Formula; Space group; System; Functional; Density of states within about 0.4 eV of the Fermi energy [states/eV per atom]
B2 TiRu; Pm-3m; Zn substituting for Ru, 1 in 16; PBEsol; 0.357
niobium titanium carbide Nb2TiC3; C2/m, monoclinic; -; r2SCAN+D3(BJ); 0.317
magnesium cadmium mercury telluride MgCdHg2Te4; P4mm, tetragonal; -; mBEEF; 0.419
CuPS; Pnma; -; r²SCAN; 0.079
Pd25Ge9; P-3; -; r2SCAN+D3(BJ); 0.404
tungsten ruthenium silicide WRu3Si2; P4/mmm, tetragonal; -; SCAN+rVV10; 0.382
MgZnSn intermetallic; Cmc21, orthorhombic; Ga-on-Zn substitution, 1 in 8; GAM; 0.337
calcium nickel silicide CaNi4Si6; I-42m, tetragonal; Sn-on-Si substitution (8-fold site), 1 in 18; r²SCAN; 0.337
LaCoIr intermetallic; Imma, orthorhombic; Pt-on-Co substitution, 25% Pt; HSE06; 0.544
yttrium iridium germanide YIr4Ge6; I-42m, tetragonal; neutral vacancy on the Ge sublattice (site 1 of 2), 33-atom cell; BEEF-vdW; 0.214
niobium bismuth sulfide Nb9Bi2S16; Cm, monoclinic; close pair; r2SCAN+D3(BJ)-ATM+SOC; 0.461
calcium nitride Ca2N; R-3m, rhombohedral; -; HSE06; 0.225